Computed values

HSE06 on r2SCAN+rVV10 geometries gives a free-standing HfO2 slab (parent phase: monoclinic P21/c, orientation: (100), cation layers: 6) (clean surface, 2×1 supercell) (remark: not checked against measurements) a surface energy (mean of both faces) of 1.82 J/m², an energy relative to the bulk monoclinic (P21/c) phase of 515.5 meV per cation and a magnitude of the difference between its faces' vacuum levels of 0.00 eV.